Computed values

When the reaction CHCHCHCH(CH)O* → CHCHCHCH(C)O* + H* on Mo(111) is calculated with optB88-vdW//rev-vdW-DF2 (remark: the same calculation in rev-vdW-DF2 missed its lab check), the activation energy (Ea) relative to the adsorbed reactant state is 0.24 eV. We ran r2SCAN+rVV10//rev-vdW-DF2 on the reaction Ru(chd)* → Ru(cyclo[CH2CHCHCHCHCH])* + H* on Ru(10-11) (chd: 1,3-cyclohexadiene) (remark: the same calculation in rev-vdW-DF2 missed its lab check; the barrier may be too low, as DFT didn't follow the whole path) and found that its activation energy (Ea) relative to the adsorbed reactant state is 0.66 eV. When the reaction Rh(acac)(cod)* → Rh(CH3C(O)CHC(CH2)O)(cod)* + H* on Rh(111) precovered with 10.2 H per nm² (1.57 nm² cell, acac: acetylacetonate, cod: 1,5-cyclooctadiene) is calculated with RPBE//rev-vdW-DF2 (remark: the reactant is unbound in this method, so this means little), the activation energy (Ea) relative to the adsorbed reactant state is 0.68 eV. We ran r2SCAN+rVV10//rev-vdW-DF2 on the reaction CH3C(O)2CHC(CH3)O* → acac* + O* on Ir(111) (acac: acetylacetonate) (remark: the same calculation in rev-vdW-DF2 missed its lab check) and found that its activation energy (Ea) relative to the adsorbed reactant state is 0.83 eV.